r2SCAN+rVV10 run on KLaCu2Sb2S6 [Pmn21] finished: magnetic moment = 0.00 Bohr magnetons per atom
r2SCAN+rVV10 run on Ag₂CdSnSe₃S [Cm] finished: magnetic moment = 0.00 Bohr magnetons per atom
r²SCAN run on CoNbO₄ [C2/m] finished: magnetic moment = 0.00 Bohr magnetons per atom
r²SCAN run on LiCu₂SbO₄ [C2/c] finished: magnetic moment = 0.00 Bohr magnetons per atom